Simulation summary

gaseous InH(OMe), name: hydrido(methoxo)indium / binary-encounter-Bethe (BEB) theory on Hartree-Fock orbitals with an ωB97M-V threshold (remark: not checked against measurements) / total cross section for ionization by electron impact at 50 eV 8.27 Å² / total cross section for ionization by electron impact at 70 eV 8.89 Å² / total cross section for ionization by electron impact at 100 eV 8.81 Å² / total cross section for ionization by electron impact at 200 eV 7.30 Å² / total cross section for ionization by electron impact at 500 eV 4.50 Å² / total cross section for ionization by electron impact at 1000 eV 2.80 Å²
the gas-phase dissociation SiF2(NEt2)⁺ → SiF(NEt2) + F⁺ / ωB97M-V//ωB97X-D3(BJ) (remark: not checked against measurements) / dissociation energy D_0 14.93 eV
BH2 adsorbed on Mo(110) with an Cl precoverage of 8.9 nm⁻², A = 1.12 nm² / r2SCAN+rVV10//rev-vdW-DF2 (remark: the same calculation in rev-vdW-DF2 missed its lab check on clean surfaces; the layer rearranges into a higher form than its reference, and a lower one may exist) / formation energy w.r.t. BH3(g) + H2(g) -1.44 eV / ΔE_ads relative to the clean surface (positive = weaker adsorption) 1.22 eV
Al7BN8 (space group Cm), interstitial P, an ordered alloy / hybrid DFT (HSE06) (remark: a lower state may be missing; the host's gap may be too narrow; this method missed its lab check) / (+/3+) thermodynamic transition level above the valence band edge 2.63 eV / (+/3+) thermodynamic transition level below the conduction band edge 2.43 eV / (3-/-) thermodynamic transition level above the valence band edge 4.07 eV / (3-/-) thermodynamic transition level below the conduction band edge 0.98 eV
Al3Nb (space group I4/mmm), niobium interstitial (Nb_i), D0_22 phase, one Al displaced off-site / RPBE + dilute-defect thermodynamics (remark: not checked against measurements; may not be converged with the cell's size) / low-T effective defect formation energy, E_f^eff, for the on-stoichiometry crystal 5.86 eV
La3B2N4 (space group Immm), r2SCAN-relaxed structure, a < b < c / LAK + Boltzmann transport with a constant relaxation time (remark: the same calculation in r2SCAN missed its lab check on Hall coefficients for a constant mean free path; a component's sign depends on the scattering that is assumed; so anisotropic that a polycrystal's value can lie far from the mean) / ordinary R_H at 295 K (H ∥ a, low-field limit, negative if electron-like) -17.1 ×10⁻¹⁰ m³/C / ordinary R_H (B ∥ b, B → 0, 295 K) 7.96 ×10⁻¹⁰ m³/C / low-field ordinary Hall coeff. (295 K, B ∥ c, n-type negative) -1.85 ×10⁻¹⁰ m³/C / direction-averaged ordinary low-field Hall coefficient R_H at 295 K (negative for electrons) -3.66 ×10⁻¹⁰ m³/C
(111)Si/SiO2 structure (model no. 2), Si atom (bonded to 1 H at 1.46 Å and 3 O at 1.61 to 1.62 Å; 1.2 Å into the amorphous SiO2 from the interface) in a stack / HSE06 ΔSCF (remark: atoms' shifts narrowly missed their lab check; one small model of the interface; the frozen core made Si's shifts 12% too large in test molecules; includes this model's interface dipole) / E_B − ⟨E_B⟩ for Si 2p (average taken inside the Si layer) 2.83 eV
gaseous TiF3Cl, name: chlorotrifluorotitanium / B2GP-PLYP-D3(BJ)//ωB97X-D3(BJ) / VIE 12.66 eV
aqueous [TiO(C2H5NO2)(H2O)4]²⁺ ion, distorted octahedral, singlet, ligand bound by 1 carboxyl O, protonated at amine N; ligand, in any protonation state: glycinate / ωB97M-V/SMD//B3LYP-D4 with no outer waters / Ti IAO atomic charge 1.42 e / intrinsic atomic orbital charge on the glycinate ligand 0.38 e / oxo oxygen partial charge from intrinsic atomic orbital analysis -0.57 e / mean IAO charge of the aqua ligands 0.19 e / charge of the most positive hydrogen atom in the intrinsic atomic orbital basis 0.454 e
indium gallium oxide (amorphous, 1 In per 2 Ga), O atom (bonded to 3 Ga; 3.99 Å from the defect) at interstitial H (charge -1; as a hydroxyl; nearest metals Ga at 2.4 Å, In at 2.5 Å, In at 2.8 Å, Ga at 2.9 Å and Ga at 3.0 Å) / HSE06 on r2SCAN geometries (remark: such values missed their lab check; a learned potential made the glass; it may ionize in a larger cell; metals trap two of the electrons, and in HSE06 such forms are almost never as stable as charge +1) / ¹⁷O QCC (C_Q) 3.89 MHz
the gas-phase ion-pair formation e⁻ + MoSF2 → MoSF⁺ + F⁻ + e⁻ / ωB97M-V//ωB97X-D3(BJ) (remark: not checked against measurements) / thermochemical onset at 0 K 10.42 eV
InGaZnO4 quenched into the amorphous state at 270 K ps⁻¹, Ga atom (neighbours O at 1.77, 1.85, 1.89 and 1.91 Å; nearest metal Ga at 2.98 Å; 2.09 Å from the defect) at an O vacancy (charge +2; the missing O was bonded to 1 In and 2 Ga; nearest metals Ga at 1.6 Å, Ga at 2.1 Å, In at 2.3 Å, In at 3.3 Å and Zn at 3.6 Å) / HSE06 ΔSCF on r2SCAN geometries (remark: not checked against measurements; a learned potential made the glass; includes a lasting rearrangement of the glass; without the cell's charged background, about 0.2 eV higher per unit of positive charge) / Ga 2p BE shift vs. mean Ga BE of the defect-free film 0.34 eV
low-cristobalite SiO2(101) with 4.9 single silanol groups per square nanometre, reaction O-Hf(OEt)3* → O-Hf(OH)(OEt)2* + CH2=CH2 (alkene elimination; following O-H* + Hf(OEt)4 → O-Hf(OEt)3* + EtOH; the grafted Hf is bonded to one O and one OH of the surface), surface supercell of 1.63 nm² / HSE06-D3(BJ)//r2SCAN+rVV10 (remark: not checked against measurements) / forward barrier from an intermediate state 2.37 eV / E_a,rev (from adsorbed products) 1.29 eV
MeC(NMe)2* + CH3CH2OH* → MeC(NMe)(NHMe)* + CH3CH2O* on Ru(0001), HMe-amd: N,N'-dimethylacetamidine, Me-amd: N,N'-dimethylacetamidinate / rev-vdW-DF2 (remark: not checked against measurements) / reaction energy for separately adsorbed reactants and products -0.40 eV
pre-reactive complex for the protonolysis reaction Al(CH3)2Cl + CH3OH → Al(CH3O)(CH3)Cl + CH4 in the gas phase, S = 0 / r2SCAN-D4//ωB97X-D3(BJ) (remark: not checked against measurements) / ΔH(298 K) relative to separated reactants -96.8 kJ mol⁻¹
Na_Ta substitutional defect in amorphous Ru37Ta37N26, arithmetic mean over sites / RPBE on r2SCAN geometries (remark: not checked against measurements; a learned potential made the glass; only 2 sites gave a value) / formation energy of the substitutional atom, bulk Na and Ta references 2.14 eV
perovskite SrHfO3 with 1 Y for Hf and 1 interstitial H in 8 formula units, lowest arrangement found, stress-free, space group P1, pseudocubic axes a ≤ b ≤ c, single domain at 0 K and fixed strain / DFT-PBEsol (remark: not checked against measurements; the cell is polar, so this may be a frozen ferroelectric's response) / ΔD/(ε_0 ΔE) along c between E = ±1 MV/cm 33.4 / electric polarisation induced by a 1 MV/cm field in the less polarisable sense of the c axis 2.78 μC cm⁻² / stored energy density at 1 MV/cm along c (stiffer field polarity) 1.38 J/cm³ / P_ind (1 MV/cm, c axis, softer polarity) 2.96 μC cm⁻² / volumetric energy density stored on charging to 1 MV/cm along c with the softer bias polarity 1.50 J/cm³
SiO2-on-Si3N4 structure, N atom (bonded to 3 Si at 1.70 to 1.79 Å; 3.4 Å from the defect's centre; 3.7 Å into the amorphous Si3N4 from the interface) at a Si dangling bond (backed by two N and one O) (charge 0; spin moment 1 μB; 0.7 Å into the amorphous Si3N4 from the interface) in a stack / r2SCAN ΔSCF on HSE06 geometries (remark: atoms' shifts narrowly missed their lab check; one small model of the interface; the mean of any spin-split line) / ΔBE(N 1s) vs. the interior mean of defect-free amorphous Si3N4 0.30 eV
a-In2O3, O atom (bonded to 4 In; 3.28 Å from the defect) at an O vacancy (charge +2; the missing O was bonded to 3 In; nearest metals In at 2.2 Å, In at 2.4 Å, In at 2.6 Å, In at 3.2 Å and In at 3.6 Å) / LAK on r2SCAN geometries (remark: such values missed their lab check; a learned potential made the glass) / ¹⁷O QCC (C_Q) 1.26 MHz
hydrolysis of the In–O bond in the In2O3 cluster model In(OH)F(H2O)-OIn(OH)2(H2O) by H2O in aqueous solution, microsolvated by 3 additional waters, hydrolysis in pure water / r2SCAN-D4/SMD//B3LYP-D4 (remark: this method missed its lab check; the change with temperature is unreliable; the metal has fewer neighbors than in many solids, so may react far more easily than its film; the metal may hold too few waters; ωB97M-V's barriers on metals are below measured ones; forms with a further bridge, which can be much lower, were left out) / per-bond log10 TST rate (rate in s⁻¹) in water alone at T = 80 °C 6.3 / per-bond log10 TST rate (rate in s⁻¹) in water alone at T = 160 °C 7.4
aqueous conversion of [Hf(NO3)(OH)(H2O)5]²⁺ (dodecahedral, singlet, ligand bound by 2 O) to [Hf(NO3)(OH)(H2O)6]²⁺ (tricapped trigonal prismatic, singlet, ligand bound by 2 O), balanced by liquid water; ligand, in any protonation state: nitrate / r2SCAN-D4/SMD//B3LYP-D4 with no outer waters (remark: not checked against measurements) / ΔG⦵ at 25 °C 12.9 kJ mol⁻¹
gas-phase reaction Ru(acac)3 → Ru(acac)2 + acac, acac: acetylacetonato / PBE0-D3(BJ) (remark: not checked against measurements) / bond dissociation energy at 298 K (as an enthalpy) 303.6 kJ mol⁻¹ / reaction entropy at a temperature of 298 K and a pressure of 1 bar 223 J/(mol K)
m-ZrO2(-111) hydroxylated with 4.5 bridging OH nm⁻², reaction Ru(PhEt)(Et-chd) → Ru(PhEt)* + Et-chd (Ru(PhEt)(Et-chd) = (1-ethyl-1,4-cyclohexadiene)(ethylbenzene)ruthenium), 1.33 nm² supercell, gas pressure 10 Pa / transition-state theory on rev-vdW-DF2//r2SCAN+rVV10 (remark: not checked against measurements; a structure isn't fully relaxed; with estimated vibrations) / −k_B d ln k_des/d(1/T) of the gaseous product at 250 °C 0.43 eV / log10 of the desorption rate constant of the gaseous product in s⁻¹ at 250 °C 10.6
oxygen interstitial (O_i) in a-In-Ga-Zn-O with In:Ga:Zn = 1:2:1, at a site where it rests at charge 0 as a peroxide ion, with O bonded to In at 2.11 Å, Zn at 2.11 Å, and O bonded to Ga at 1.85 Å, In at 2.32 Å, Fermi level at the conduction band minimum, against ½O2 / DD-PBE0 (remark: a learned potential made the glass; not checked against measurements, and a related check on crystals missed; one site in one model) / defect formation energy, q = 0 1.22 eV / defect formation energy, q = -2 -2.41 eV